Computed values

Compound, Space group, System, Method, Remark, Result
AlMoSr₂O₆, #225, -, r2SCAN+rVV10, -, density of states N(E) averaged over approximately E_F ± 0.4 eV 0.281 states/eV per atom; spin polarization P close to the Fermi level 95.31 %; maximum spin magnetic moment on a single atom 0.875 μ_B
NiCrF₆, #148, -, r2SCAN+rVV10, -, maximum spin magnetic moment on a single atom 1.823 μ_B
MgPb2SnSe4, C2/m, -, GGA-PBEsol, without LO-TO splitting, top zone-centre optical mode 198 1/cm
MoTiW₂Si₄, #25, "arsenic incorporated on the silicon sublattice (next to 4 Mo, 6 Si and 2 W), 1/16 substitution", rMS-RPBEl, -, density of states N(E) averaged over approximately E_F ± 0.4 eV 0.492 states/eV per atom